Computed values

| formula | space group | functional | remark | mixing enthalpy with respect to P4/nmm TiVN and P4/nmm TiTaN [meV per atom] |
|---|---|---|---|---|
| tetragonal Ti<sub>2</sub>TaVN<sub>2</sub> | P4mm | PBEsol | doubtful: the cell and its end members may not have kept one structure | 37.51 |